First-principles data

At the DD-PBE0 on HSE06 geometries level, the bismuth-nitrogen pair (Bi_Si–Nᵢ) in diamond cubic Si (Fd3̄m) (net charge +1, electron spin 1/2, roughly Cs local symmetry) (remark: sensitive to the k-mesh) shows a total bismuth spin population of 0.06 electrons, a total nitrogen spin population of 0.03 electrons and a total silicon spin population of 0.91 electrons.